Calculations on the gas-phase dissociative ionization e⁻ + TaF4(OSiMe3) → TaF3(OSiMe3) + F⁺ + 2 e⁻ with r2SCAN-D4//ωB97X-D3(BJ) (remark: not checked against measurements) yield a thermodynamic energy threshold E$_{thr}$ at 0 K of 23.73 eV. With r2SCAN+rVV10, we obtain for the etch step (*O)2SiF2 + CF2(g) → (*O)SiF2-CF2-*O (CF2 inserting into the Si-O back bond; once the site has reacted with 1 HF) on hydroxylated α-cristobalite SiO$_2$(101) with 4.9 single silanols per nm² (1.63 nm² cell) (remark: not checked against measurements) a reactant adsorption energy before reaction (negative means binding) of -0.42 eV and an E(product) − E(separated reactants) of -1.04 eV. Calculations on the gas-phase reaction Ir(hfac)(C2H4)2 + H2 → IrH(C2H4)2 + Hhfac (hfac: hexafluoroacetylacetonato) with ωB97M-V//PBE0-D3(BJ) (remark: not checked against measurements) yield a ΔH(298 K) of reaction of 151.0 kJ mol⁻¹, a ΔG$_{rxn}$ at 298 K and 1 bar of 122 kJ mol⁻¹, a ΔG$_{rxn}$ at 500 K and 1 bar of 101 kJ mol⁻¹ and a ΔG$_{rxn}$ at 700 K and 1 bar of 81 kJ mol⁻¹. With transition-state theory on r2SCAN+rVV10 with PBEsol's prefactor, we obtain for a single adsorbed Ru atom at a B step on Ru(0001) with a triangular microfacet and an ordered Sn in every third edge site (remark: this method missed its lab check on barriers; the program warned about an electronic state; functionals disagree on its spin; the slab's magnetism may be an artefact; the added element's arrangement is assumed; the prefactor is assumed, and may be tenfold off) a per-path rate constant for interlayer exchange down the step at 25 °C of 1.9e+06 s⁻¹, a per-path rate constant for interlayer exchange down the step at 100 °C of 3.5e+07 s⁻¹, a per-path rate constant for interlayer exchange down the step at 250 °C of 9.5e+08 s⁻¹ and a per-path rate constant for interlayer exchange down the step at 400 °C of 6e+09 s⁻¹. Calculations on polar orthorhombic (Pca21) Hf0.5Zr0.5O2 with Ba on 6.25% of the cation sites and Ta on 12.5% of the cation sites (stress-free, one quasi-random Hf13Zr13Ta4Ba2O64 cell) with r²SCAN (remark: not checked against measurements) yield a Hill-averaged bulk modulus of 167 GPa and a Hill average of the shear modulus, μ$_H$ of 93 GPa. With harmonic transition-state theory on r2SCAN+rVV10//rev-vdW-DF2, we obtain for Co(NO)* dissociation to Co* + NO* over Al/Co-terminated CoAl(110) (remark: the same calculation in rev-vdW-DF2 missed its lab check on barriers; the energy of spin polarization is rev-vdW-DF2's; the program warned about an electronic state; the saddle has no imaginary mode on a rigid slab; may be too high, as its change with spin is borrowed; an earlier saddle may be higher; the slab's lower magnetic state isn't used) a lg(k$_{rev}$/s⁻¹) at 300 °C, site-normalised, unit coverages of 10.4. Calculations on the reaction HCN* → CN* + H* on Si-terminated IrSi(011) (axes b < a < c) with harmonic transition-state theory on optB88-vdW//rev-vdW-DF2 (remark: the same calculation in rev-vdW-DF2 missed its lab check on barriers) yield a 200 °C forward rate constant, log10(k/s⁻¹) of 3.6, a 300 °C forward rate constant, log10(k/s⁻¹) of 5.3, a 400 °C forward rate constant, log10(k/s⁻¹) of 6.5, a lg(k$_{rev}$/s⁻¹) at 300 °C, site-normalised, unit coverages of 4.5 and a common logarithm of the reaction probability per molecule striking the surface from the gas at 300 °C of -2.0. With ωB97M(2)//PBE0-D3(BJ), we obtain for the gas-phase reaction TaHF4 → TaF3 + HF (remark: not checked against measurements) a ΔH(298 K) of reaction of 277.2 kJ mol⁻¹.